clean wurtzite ZnO(10-10) surface, reaction Zn* + Ga(CH3)3(g) → [1 Ga in Zn's place, with 1 CH3 adsorbed]* + Zn(CH3)2(g) at a top Zn atom (originally bonded to 3 O), in-plane supercell area: 1.34 nm2; r²SCAN+rVV10 (remark: not checked against measurements); reaction energy ΔE of the surface conversion: -1.07 eV